a Pca2_1 HfO<sub>2</sub> (111) slab in vacuum (5 cation layers) (polar axis c, with 1 × (O replaced by 2 Cl) on each face per 45 Å² cell) was studied in one-shot HSE06 on r2SCAN+rVV10 orbitals and geometries (remark: not checked against measurements; it may have no barrier to the lower form; only metastable), where its Δ(E<sub>vac</sub> − E<sub>VBM</sub>) relative to the bare film (bulk VBM, mean of the two faces) equals 0.78 eV. Within HSE06 on r2SCAN+rVV10 geometries, a Pca2_1 Hf<sub>0.5</sub>Zr<sub>0.5</sub>O<sub>2</sub> (011) slab in vacuum (6 cation layers) (polar axis c, Hf and Zr in alternate planes, with 1 × (OH⁻ added on the positive face and H⁺ added on the negative face) per 37 Å² cell) (remark: not checked against measurements; the bare film is only metastable; sensitive to the arrangement of H) is found to have a Δ(E<sub>vac</sub> − E<sub>VBM</sub>) relative to the bare film (bulk VBM, mean of the two faces) of -0.13 eV. an unsupported (111) thin film of fluorite-structured CeO<sub>2</sub> (Fm-3m) with 5 cation layers (with 3 HF taken up on each face per 51 Å² cell) was studied in one-shot HSE06 on r2SCAN+rVV10 orbitals and geometries (remark: not checked against measurements; sensitive to the arrangement of H), where its Δ(E<sub>vac</sub> − E<sub>VBM</sub>) relative to the bare film (bulk VBM, mean of the two faces) equals 1.29 eV. a Pca2_1 ZrO<sub>2</sub> (011) slab in vacuum (8 cation layers) (polar axis c, with 3 NH3 taken up on each face per 38 Å² cell) was studied in r2SCAN+rVV10 (remark: not checked against measurements; the bare film is only metastable; it may have no barrier to the lower form; some molecules are loosely bound and turn easily; sensitive to the arrangement of H; only metastable), where its Δ(E<sub>vac</sub> − E<sub>VBM</sub>) relative to the bare film (bulk VBM, mean of the two faces) equals -0.89 eV.